{"formula": "Bi2MnCl8", "sg": "C2/m", "xc": "r2SCAN+U+rVV10", "EFG V_zz (Bi) [×10²¹ V/m²]": 11.6, "EFG asymmetry (Bi)": 0.62, "magnitude of e²qQ/h at the Bi site [MHz]": 119, "highest NQR transition frequency for Bi [MHz]": 19.2, "EFG V_zz (Mn) [×10²¹ V/m²]": 2.03, "EFG asymmetry (Mn)": 0.21}
{"formula": "NiCo3(PO4)4", "sg": "Pm, #6", "xc": "r2SCAN+U", "EFG V_zz (Ni) [×10²¹ V/m²]": -2.35, "EFG asymmetry (Ni)": 0.13, "magnitude of e²qQ/h at the Ni site [MHz]": 9.20, "highest NQR transition frequency for Ni [MHz]": 4.61}
{"formula": "LiInTe2", "sg": "Pna21, #33", "xc": "r2SCAN+rVV10", "EFG V_zz (Li) [×10²¹ V/m²]": 0.013, "EFG asymmetry (Li)": 0.46, "magnitude of e²qQ/h at the Li site [MHz]": 0.013, "highest NQR transition frequency for Li [MHz]": 0.007, "EFG V_zz (In) [×10²¹ V/m²]": -0.70, "EFG asymmetry (In)": 0.28}
{"formula": "LaMg2AuIn", "sg": "I4mm", "xc": "r²SCAN", "EFG V_zz (La) [×10²¹ V/m²]": 9.48, "EFG asymmetry (La)": 0.00, "magnitude of e²qQ/h at the La site [MHz]": 47.2, "highest NQR transition frequency for La [MHz]": 10.1, "EFG V_zz (Mg) [×10²¹ V/m²]": 0.63, "EFG asymmetry (Mg)": 0.69}